{"compound": "SnSi5Ge6", "space_group": "Pm", "method": "DFT (PBEsol)", "polycrystalline shear modulus in the Voigt-Reuss-Hill approximation [GPa]": 51.04, "Young's modulus (Voigt–Reuss–Hill average) [GPa]": 124.7}
{"compound": "Co3Pd", "space_group": "Imm2", "method": "SevenNet-0 (machine-learned potential)", "polycrystalline shear modulus in the Voigt-Reuss-Hill approximation [GPa]": 55.55, "Young's modulus (Voigt–Reuss–Hill average) [GPa]": 149.4, "Poisson's ratio (Voigt–Reuss–Hill average)": 0.345, "isotropic aggregate V_P [km s⁻¹]": 4.941, "polycrystalline shear wave velocity [km s⁻¹]": 2.403, "Debye characteristic temperature from elastic data [K]": 349.0}